Calculated properties

Task: estimate the r2SCAN+rVV10 result for CoScBC (Pm) (Pm ordering, 100% unlike pairs).
Answer: volume per atom 10.9 Å³/atom